orthorhombic S<sub>2</sub>Sc<sub>4</sub>Te (Cmcm, no. 63) by r2SCAN => net moment 0.00 μB per atom
Heusler AlHfNi<sub>2</sub> (Fm-3m, no. 225) by r2SCAN => net moment 0.00 μB per atom
Zr24RuW7N48 (Cm) by r2SCAN (remark: the magnetic order is undecided) => net moment 0.03 μB per atom
monoclinic MnO<sub>3</sub>Si (C2/c, no. 15) by HSE06 => net moment 0.00 μB per atom
tetragonal Hg<sub>2</sub>ReTiV<sub>2</sub> (P4/nmm, no. 129) by r2SCAN => net moment 0.00 μB per atom
orthorhombic N<sub>2</sub>SiZn (Pna2<sub>1</sub>, no. 33) by r2SCAN => net moment 0.00 μB per atom
cubic Ge<sub>20</sub>Hg<sub>3</sub>Si<sub>3</sub> (Pm-3n, no. 223) by r2SCAN => net moment 0.00 μB per atom
monoclinic O<sub>32</sub>Sc<sub>8</sub>TlY<sub>7</sub> (Cm, no. 8) by r2SCAN => net moment 0.00 μB per atom
trigonal CuO<sub>4</sub>TlY<sub>2</sub> (P-3m1, no. 164) by HSEsol => net moment 0.00 μB per atom
orthorhombic Fe<sub>4</sub>Ti<sub>5</sub>Tl<sub>2</sub> (Cmmm, no. 65) by r2SCAN (remark: the magnetic order is undecided) => net moment 0.11 μB per atom
K5Pd7Sc5Te19 (Pm) by r2SCAN+rVV10 => net moment 0.00 μB per atom
rhombohedral BaClF<sub>15</sub>Pd<sub>7</sub> (R3, no. 146) by r2SCAN (remark: the magnetic order is undecided) => net moment 0.08 μB per atom
Ir10Au22Be15 (P2/m) by r2SCAN => net moment 0.00 μB per atom
orthorhombic Ge<sub>2</sub>Ni<sub>3</sub> (Pnma, no. 62) by r2SCAN => net moment 0.00 μB per atom
rhombohedral Au<sub>2</sub>C<sub>2</sub>TaTi<sub>2</sub> (R-3m, no. 166) by r2SCAN => net moment 0.00 μB per atom
monoclinic Ag<sub>2</sub>As<sub>2</sub>Ba<sub>5</sub>S (C2/m, no. 12) by r2SCAN+rVV10 => net moment 0.00 μB per atom
monoclinic BaN<sub>4</sub>ScThZr (P2/m, no. 10) by r2SCAN => net moment 0.00 μB per atom
MgSnSb2 (I-42d) by r2SCAN+rVV10 => net moment 0.00 μB per atom
orthorhombic AsBa<sub>2</sub>InTe<sub>2</sub> (Pnma, no. 62) by r2SCAN+rVV10 => net moment 0.00 μB per atom
monoclinic GaMnO<sub>3</sub> (P2<sub>1</sub>, no. 4) by HSE06 => net moment 0.20 μB per atom
Ba4La8Fe8O29 (P2) by r2SCAN+U (remark: the magnetic order is undecided) => net moment 0.04 μB per atom
rhombohedral AgO<sub>6</sub>TaW (R3, no. 146) by HSE06 => net moment 0.00 μB per atom
rhombohedral C<sub>18</sub>Nb<sub>13</sub>Yb<sub>6</sub> (R-3m, no. 166) by r2SCAN => net moment 0.00 μB per atom
Ta4S (P4/nmm) by r2SCAN+D4 => net moment 0.00 μB per atom
tetragonal Cu<sub>2</sub>PdTaTe<sub>4</sub> (P-42m, no. 111) by r2SCAN (remark: the magnetic order is undecided) => net moment 0.00 μB per atom
monoclinic CaNaScSe<sub>3</sub> (C2/m, no. 12) by HSE06 => net moment 0.00 μB per atom
CaRuSi (P4/nmm) by r2SCAN => net moment 0.00 μB per atom
Zr9C6As4 (C2/m) by r2SCAN => net moment 0.00 μB per atom
hexagonal Ga<sub>4</sub>Pt<sub>6</sub>Y (P-6m2, no. 187) by r2SCAN => net moment 0.00 μB per atom
rhombohedral BiC<sub>3</sub>GaTi<sub>4</sub> (R3m, no. 160) by r2SCAN => net moment 0.00 μB per atom
tetragonal Cs<sub>3</sub>H<sub>6</sub>Lu (I4/m, no. 87) by HSE06 => net moment 0.00 μB per atom
triclinic O<sub>10</sub>RbV<sub>4</sub> (P-1, no. 2) by PBE0 (remark: the magnetic order is undecided) => net moment 0.00 μB per atom